Calculated properties

HSE06 gives NaBaCuO2 (P2/c) a computed band gap E_g of 3.72 eV.

HSE06 predicts that CsAuTe3 (C2/c) has a computed band gap E_g of 1.17 eV.